Simulation summary

compound & space group & case & theory & remark & result \\
\hline
Hf$_3$IrAu$_2$Al$_3$ & #189 & (10-10) surface plane, 17.3 Å thick film & PBEsol & - & near-Fermi-level density of states (DOS, window half-width ≈ 0.2 eV) 0.534 states/eV per atom \\
NbMoN$_2$ & #187 & neutral vacancy on the Nb sublattice, pure-element reservoirs, 36-atom supercell & optB88-vdW & doubtful: it includes the strain energy of another functional's geometry & E$_{form}$ 1.00 eV \\